Calculated properties

We ran MACE-MPA-0 (machine-learned potential) on tetragonal WMnCoGa (I4/mmm) (remark: doubtful: the cell and its end members may not have kept one structure) and found that its E_mix (ref. WCo2Ga and WMn2Ga, both P4/mmm) is 14.58 meV per atom.